Simulation summary

At the hybrid DFT (HSE06) level, a gallium monovacancy complexed with a sulfur-on-arsenic substitution in zincblende gallium(III) arsenide (charge -1, spin 1/2, about Cs symmetry, nucleus: As with 3 Ga at 2.43 to 2.47 Å, with the most spin, mean of 2 alike) shows an eQV_zz/h at the ⁷⁵As nucleus of 49.5 MHz, an electric field gradient asymmetry parameter of 0.41, a net unpaired spin inside the atomic Voronoi polyhedron of 0.271 electrons, a s-orbital spin population in the atom's PAW sphere of 0.019 electrons and an integrated p spin density inside the atomic PAW sphere of 0.136 electrons.